{"compound": "RuV2Ti2", "space_group": "I4/mmm, no. 139", "method": "r2SCAN + spin-orbit coupling", "orbital magnetic moment of vanadium with spins along [110] [Bohr magnetons]": -0.021}
{"compound": "PtVNb2", "space_group": "P4_2/mmc, no. 131", "method": "r2SCAN + spin-orbit coupling", "V orbital moment for magnetization along the c axis [Bohr magnetons]": 0.009}
{"compound": "Rh2Ni7Y3", "space_group": "R-3m, no. 166", "method": "r2SCAN + spin-orbit coupling", "m_orb(Rh) for M ∥ a [Bohr magnetons]": 0.044}
{"compound": "FeZr2Hf6", "space_group": "P-62m, no. 189", "method": "r2SCAN + spin-orbit coupling", "m_orb(Fe) for M ∥ a [Bohr magnetons]": 0.038}
{"compound": "CrAs", "space_group": "P6_3/mmc, no. 194", "method": "r2SCAN + spin-orbit coupling", "Cr orbital moment for magnetization along the c axis [Bohr magnetons]": -0.006, "m_orb(Cr) for M ∥ a [Bohr magnetons]": -0.004}
{"compound": "ZnCoY", "space_group": "C2/m, no. 12", "method": "r2SCAN + spin-orbit coupling", "local orbital moment on Y with [0.05 0 1] as the spin quantisation axis [Bohr magnetons]": -0.009, "local orbital moment on Co with [0.05 0 1] as the spin quantisation axis [Bohr magnetons]": 0.077, "Y orbital moment for magnetization along the b axis [Bohr magnetons]": -0.009}
{"compound": "Ca2Mn2C3", "space_group": "C2/m", "method": "r2SCAN + spin-orbit coupling", "local orbital moment on Mn with [0.46 0 1] as the spin quantisation axis [Bohr magnetons]": 0.001, "orbital magnetic moment of manganese with spins along [2 0 −1] [Bohr magnetons]": 0.011}
{"compound": "IrCoCrMo", "space_group": "Pmmm, no. 47", "method": "r2SCAN + spin-orbit coupling", "m_orb(Ir) for M ∥ a [Bohr magnetons]": -0.003}
{"compound": "Pd3Ni", "space_group": "I4/mmm, no. 139", "method": "r2SCAN + spin-orbit coupling", "orbital magnetic moment of nickel with spins along [110] [Bohr magnetons]": 0.089}
{"compound": "NiFe", "space_group": "C2/m, no. 12", "method": "r2SCAN + spin-orbit coupling", "local orbital moment on Fe with [1 0 0.78] as the spin quantisation axis [Bohr magnetons]": 0.052, "local orbital moment on Ni with [1 0 0.78] as the spin quantisation axis [Bohr magnetons]": 0.049, "Fe orbital moment for magnetization along the b axis [Bohr magnetons]": 0.047}
{"compound": "ZnCrSnS4", "space_group": "Imma", "method": "r2SCAN + spin-orbit coupling", "Cr orbital moment for magnetization along the c axis [Bohr magnetons]": -0.017, "m_orb(Cr) for M ∥ a [Bohr magnetons]": -0.017}
{"compound": "CrRh4CuAl2", "space_group": "P4/mmm", "method": "r2SCAN + spin-orbit coupling", "m_orb(Cr) for M ∥ a [Bohr magnetons]": -0.003, "Cr orbital moment for magnetization along the c axis [Bohr magnetons]": 0.003}
{"compound": "Ga2Co2YLa", "space_group": "P-3m1, no. 164", "method": "r2SCAN + spin-orbit coupling", "local orbital moment on Co with [0.50 1 −0.38] as the spin quantisation axis [Bohr magnetons]": 0.098}
{"compound": "Fe2LaSi", "space_group": "R-3m, no. 166", "method": "r2SCAN + spin-orbit coupling", "Fe orbital moment for magnetization along the c axis [Bohr magnetons]": 0.039, "Si orbital moment for magnetization along the c axis [Bohr magnetons]": -0.003, "m_orb(Fe) for M ∥ a [Bohr magnetons]": 0.047, "m_orb(Si) for M ∥ a [Bohr magnetons]": 0.001}
{"compound": "LuCoSi", "space_group": "Pnma", "method": "r2SCAN + spin-orbit coupling", "m_orb(Co) for M ∥ a [Bohr magnetons]": 0.050}
{"compound": "YCoRu", "space_group": "Imma", "method": "r2SCAN + spin-orbit coupling", "m_orb(Co) for M ∥ a [Bohr magnetons]": 0.079}
{"compound": "MnTlLiBr4", "space_group": "I-4, no. 82", "method": "r2SCAN + spin-orbit coupling", "Mn orbital moment for magnetization along the c axis [Bohr magnetons]": 0.020, "m_orb(Mn) for M ∥ a [Bohr magnetons]": 0.009}
{"compound": "Mn2ScYSi2", "space_group": "P4mm, no. 99", "method": "r2SCAN + spin-orbit coupling", "Mn orbital moment for magnetization along the c axis [Bohr magnetons]": 0.009, "m_orb(Mn) for M ∥ a [Bohr magnetons]": 0.014}
{"compound": "Cr3S4-type Ti2FeS4", "space_group": "C2/m, no. 12", "method": "r2SCAN + spin-orbit coupling", "local orbital moment on Fe with [0.40 0 1] as the spin quantisation axis [Bohr magnetons]": 0.071, "local orbital moment on Ti with [0.40 0 1] as the spin quantisation axis [Bohr magnetons]": -0.012, "Fe orbital moment for magnetization along the b axis [Bohr magnetons]": 0.053}
{"compound": "RbEuSb", "space_group": "P4/nmm", "method": "r2SCAN + spin-orbit coupling", "Sb orbital moment for magnetization along the c axis [Bohr magnetons]": 0.004, "orbital magnetic moment of europium with spins along [110] [Bohr magnetons]": -0.057, "orbital magnetic moment of antimony with spins along [110] [Bohr magnetons]": 0.005}
{"compound": "β-GaCo", "method": "r2SCAN + spin-orbit coupling", "m_orb(Co) for M ∥ a [Bohr magnetons]": 0.033}
{"compound": "CoK2RbO4", "space_group": "I-42m, no. 121", "method": "r2SCAN + spin-orbit coupling", "Co orbital moment for magnetization along the c axis [Bohr magnetons]": 0.009, "O orbital moment for magnetization along the c axis [Bohr magnetons]": 0.006, "m_orb(Co) for M ∥ a [Bohr magnetons]": 0.032}
{"compound": "Cr2IrAl2B2", "space_group": "Cmmm", "method": "r2SCAN + spin-orbit coupling", "Ir orbital moment for magnetization along the b axis [Bohr magnetons]": 0.001, "Ir orbital moment for magnetization along the c axis [Bohr magnetons]": 0.002}
{"compound": "Na3LaMn3O15As3", "space_group": "P6_3/m, no. 176", "method": "r2SCAN + spin-orbit coupling", "Mn orbital moment for magnetization along the c axis [Bohr magnetons]": -0.005}